Q: What does LC-ωPBE-D3(BJ)/SMD//B3LYP-D4 give for aqueous Si–H bond cleavage in SiF3-H by H2O with the assistance of H3PO4 (explicit solvation by 3 further H2O, 1 mol dm⁻³ etchant, by an associative mechanism) (remark: this method missed its lab check)?
A: The free energy of activation ΔG_act (25 °C, max. rise from reactants or any prior minimum) is 68.5 kJ mol⁻¹ and the decadic logarithm of the Eyring–Polanyi rate per bond in s⁻¹ at 25 °C with etchant at 1 mol dm⁻³ is 0.8.

Task: estimate the CCSD(T) with a fixed core hole on r2SCAN+rVV10 geometries result for an N atom (bonded to 2 H and N) of gaseous methylhydrazine (MeNHNH2) (isolated molecule).
Answer: ΔE_B(N 1s) relative to N bound to 3 H in NH3(g) 0.24 eV

Task: estimate the RPBE//rev-vdW-DF2 result for the reaction HCOOH* → COOH* + H* on Mo(110) precovered with 5.3 I per nm² (1.12 nm² cell) (remark: the barrier may be too high, as the path starts above the reactants' lowest state; the layer rearranges into a higher form than its reference, and a lower one may exist; the reactant is unbound in this method, so this means little).
Answer: E_a from the adsorbed reactant 0.23 eV

Q: What does r2SCAN give for the 11 O atoms (those within 4 Å of the defect) at interstitial H (charge -1; as H on metal; nearest metals Ga at 1.8 Å, In at 1.9 Å, In at 3.0 Å, In at 3.6 Å and In at 3.7 Å) in amorphous indium gallium oxide with an atomic In:Ga ratio of 1:1 (remark: not checked against measurements; a learned potential made the glass; usually not the lowest form at this charge; includes a lasting rearrangement of the glass; without the cell's charged background, about 0.2 eV higher per unit of positive charge)?
A: The site-averaged initial-state O 1s CLBE shift relative to the same sites without the defect is -0.14 eV.

Task: estimate the r2SCAN with a full core hole result for an O atom (neighbours Ga at 1.89 Å (which has 4 O), Zn at 1.96 Å (4 O), In at 2.24 Å (5 O), Zn at 2.27 Å (5 O)) in amorphous InGaZnO_x (In/Ga/Zn molar ratio 5/1/6) (undefected host, quenched structure no. 6, broadening width 1 eV, energies corrected to reproduce the experimental peak in ZnO) (remark: not checked against measurements; a learned potential made the glass).
Answer: absorption cross-section at the only O K-edge peak 1.19 Mb

Task: estimate the r2SCAN+rVV10 result for the reaction WCl4* → WCl3* + Cl* (further dissociation; following WCl5 → WCl4* + Cl*; the grafted W is bonded to four Rh of the surface) on bare Rh(111) (0.99 nm² cell) (remark: not checked against measurements; other bonds change too; r2SCAN+rVV10's magnetism here may be an artefact).
Answer: reaction energy -0.07 eV

Task: estimate the optB88-vdW//rev-vdW-DF2 result for the decomposition of SiHCl3* to SiHCl2* + Cl* over silicon-terminated NbSi2(10-12) with preadsorbed fluorine (11.7 atoms/nm²) (surface cell area 1.53 nm²) (remark: the same calculation in rev-vdW-DF2 missed its lab check on clean surfaces' barriers; the layer has a lower arrangement that the search missed; the barrier may be too high, as the path starts above the reactants' lowest state; the surface itself rearranges; counts from the reactant's rearranged layer; the top may be too high, as its layer is in a higher form than the reactant's; may include a further rebuilding of the surface).
Answer: transition-state energy relative to the gas-phase reactant 1.04 eV

Task: estimate the RPBE on rescaled r2SCAN geometries result for He at a vacancy trap on the N sublattice of cubic HfN (space group Fm-3m) (He with 3 Hf and 3 N neighbors, including vacancy formation, chemical potentials from gaseous He and pure N) (remark: not checked against measurements).
Answer: E_sol (no ZPE) 6.30 eV and energy of solution corrected for zero-point vibrations using r2SCAN frequencies 6.41 eV

Q: What does ωB97M-V/C-PCM//B3LYP-D4 give for Si–N bond scission by NH4⁺/HF2⁻ in water for the Si(NH2)2F-NHSiH3 cluster model of silicon nitride (3 more waters included explicitly, 1 mol dm⁻³ etchant with its components already associated, proceeds associatively) (remark: this method missed its lab check)?
A: The Gibbs free energy of the reactant complex relative to the separated reactants at 25 °C is 34.7 kJ mol⁻¹, the G_rel of the 1st intermediate (adduct, T = 25 °C, referenced to separated reactants) is -15.9 kJ mol⁻¹, the ΔG(separated reactants → adduct Int2) at 25 °C is -9.0 kJ mol⁻¹, the Gibbs energy ΔG of transition state 3 (silicon–oxygen bond formation) at 25 °C with respect to the reactants at infinite separation is 3.1 kJ mol⁻¹ and the Gibbs free energy change for forming the third intermediate (adduct) from the isolated reactants at 25 °C is -45.5 kJ mol⁻¹.

Q: What does r2SCAN with HSE06 band edges give for Co at the Y position in rhombohedral YOF (remark: this method missed its lab check on levels)?
A: The ZPL position for electron capture by a center of charge 0 is 3.83 eV, the relaxation energy E_rel (electron capture, initial charge 0) is 1.38 eV, the mean phonon energy of the q → q − 1 electron-capture transition with q = 0 is 61 meV, the lower bound on the Huang–Rhys factor S for electron capture in charge state 0 is 22.8, the classical electron capture barrier for charge state 0 is 1.08 eV and the emission bandwidth at 300 K for electron capture by a center of charge 0 is 0.75 eV.

Task: estimate the optB88-vdW on rev-vdW-DF2 geometries result for an ordered monolayer of the phosphonic acid C10H6F17O3P (R-PO(OH)2 → RPO3H* + ½ H2, R = 1H,1H,2H,2H-perfluorodecyl) on bare Ni(111) (2.75 molecules per nm², 1 per cell) (remark: this kind of calculation missed its lab check; such changes were mostly too negative; noisy by about 0.05 eV).
Answer: ΔWF upon coating 0.01 eV

Q: What does r2SCAN give for an O atom (bonded to 2 In and 2 Zn; 2.81 Å from the defect) at an O vacancy holding one H (charge +1; as H on metal; the missing O was bonded to 2 In and 2 Zn; nearest metals Zn at 2.0 Å, In at 2.1 Å, Zn at 2.1 Å, In at 2.5 Å and Zn at 2.9 Å) in amorphous indium zinc oxide with an atomic In:Zn ratio of 1:2 (remark: such values missed their lab check; a learned potential made the glass)?
A: The C_Q (e²qQ/h) of ¹⁷O is -2.48 MHz and the asymmetry η_Q of the quadrupole coupling tensor is 0.42.

Q: What does r2SCAN-D4/SMD//B3LYP-D4 with 12 explicit outer waters give for the aqueous half-reaction [Cu(C2H6O2)(H2O)5]²⁺ + e⁻ ⇌ [Cu(C2H6O2)(H2O)2]⁺ + 3 H2O (ligand, in any protonation state: ethylene glycol) (remark: the method's mean absolute error on like measurements is 0.30 V; a species often fell apart among outer waters)?
A: The standard reduction potential E° versus the standard hydrogen electrode is 0.13 V.

Q: What does a mean-field microkinetic model on optB88-vdW//rev-vdW-DF2 (worse than guessing on published processes) give for thermal ALD of MoSi2 films on a (10-11)-oriented, Si-terminated hexagonal MoSi2 substrate by successive exposures to MoO2Cl2 and Si3H8 (doses: 10 Pa for 2 s then 100 Pa for 10 s, with 5 s purges) (remark: this model missed its lab check; some by-products' volatility is assumed; saturation is unsure, as dense layers rebuild the surface; no growth of MoSi2, with solid SiO2 favoured; that may be false, as this functional puts deposition too far uphill)?
A: The net growth per cycle (GPC) of Mo at 400 °C is 0.00 atoms/nm² and the net growth per cycle (GPC) of Si at 400 °C is 0.00 atoms/nm².

Task: estimate the r2SCAN+rVV10 result for brookite TiO2 with 2 Mg for Ti and 2 O vacancies in 8 formula units (lowest-energy arrangement identified, zero stress, space group P-1) (remark: not checked against measurements; the brookite cell is partly reconstructed; the brookite cell's phonons weren't tested).
Answer: mean distance between titanium and its coordinating neighbours 1.913 Å, Ti effective coordination number 5.1, mean distance between magnesium and its coordinating neighbours 2.011 Å and Mg effective coordination number 4.6

Task: estimate the PBEsol on r2SCAN+rVV10 geometries result for an m-HfO2 (101) slab in vacuum (P21/c, 3 cation layers) (clean slab) (remark: not checked against measurements; the film left that phase as it relaxed, and what it became depends on the search).
Answer: slab energy in excess of the bulk crystal divided by the total area of both surfaces 1.222 J/m² and ΔE_tot w.r.t. the bulk P21/c phase 1038.4 meV per cation